Task: estimate the RPBE//rev-vdW-DF2 result for dissociation of adsorbed H2 into 2 adsorbed H on Mo(321) precovered with 1.8 ethylbenzene per nm² (1.67 nm² cell, PhEt: ethylbenzene) (remark: it may split as it lands).
Answer: forward activation barrier from the adsorbed reactant 0.02 eV

Q: What does rev-vdW-DF2 give for the NiSi(010) surface step SiF3CH3(ad) → SiF2CH3(ad) + F(ad) (Ni/Si-terminated, cell edges b < a < c) (remark: this method missed its lab check)?
A: The forward activation barrier from the adsorbed reactant is 0.78 eV and the transition-state energy referenced to the vapour-phase reactant is 0.51 eV.

Task: estimate the RPBE//rev-vdW-DF2 result for the reaction Rh(EtCp)(chd)* → Rh(chd)* + (EtCp)* on Rh(111) precovered with 5.7 NH per nm² (1.57 nm² cell, chd: 1,3-cyclohexadiene) (remark: DFT didn't follow the whole path; the reactant is unbound in this method, so this means little).
Answer: forward activation barrier from the adsorbed reactant 2.66 eV

Task: estimate the r2SCAN+rVV10//rev-vdW-DF2 result for dissociative loss of Cl from Al(N(CH3)2)2Cl* to Al(N(CH3)2)2* + Cl* on Al/Cu-terminated η2-CuAl(001), with b < c < a (remark: the same calculation in rev-vdW-DF2 missed its lab check).
Answer: forward activation barrier from the adsorbed reactant 0.96 eV and transition-state energy referenced to the vapour-phase reactant -2.41 eV

Task: estimate the optB88-vdW//rev-vdW-DF2 result for the reaction Ir(C2H4)2(acac)* → Ir(CH3C(O)CC(CH3)O)(C2H4)2* + H* on Ir(111) precovered with 11.2 Al per nm² (1.61 nm² cell, acac: acetylacetonate) (remark: the same calculation in rev-vdW-DF2 missed its lab check on clean surfaces' barriers; the surface itself rearranges; an adsorbed state may be short-lived; the barrier may be too high, as the path starts above the reactants' lowest state; the search may have missed a lower arrangement of the layer).
Answer: forward activation barrier from the adsorbed reactant 1.96 eV

Task: estimate the r2SCAN+rVV10//rev-vdW-DF2 result for decomposition of adsorbed HCOOH to adsorbed HCO and adsorbed OH on Ru(0001) with 5.9 preadsorbed Cl atoms per nm² (A = 1.02 nm²) (remark: the same calculation in rev-vdW-DF2 missed its lab check on clean surfaces' barriers; the barrier may be too high, as the path starts above the reactants' lowest state).
Answer: forward activation barrier from the adsorbed reactant 0.95 eV, E_a,rev (from separately adsorbed products) 0.81 eV and change in transition-state energy from the clean surface, with both energies relative to the gas 0.71 eV

Q: What does optB88-vdW//rev-vdW-DF2 give for CH3CH2CH2C(ads) → CH3CH2CHC(ads) + H(ads) on Al/Cu-terminated θ-CuAl2(101) (remark: the same calculation in rev-vdW-DF2 missed its lab check)?
A: The forward activation barrier from the adsorbed reactant is 1.00 eV.

Q: What does RPBE//rev-vdW-DF2 give for the surface reaction SiH3N(CH3)2_ad → SiH2N(CH3)2_ad + H_ad on Si-terminated MoSi2(112) (tetragonal phase) in the presence of 8.1 coadsorbed Cl per nm² (A = 1.24 nm²) (remark: the surface itself rearranges; the layer has a lower arrangement that the search missed; the saddle has no imaginary mode on a rigid slab; may include a further rebuilding of the surface; the reactant is unbound in this method, so this means little)?
A: The forward activation barrier from the adsorbed reactant is 1.94 eV.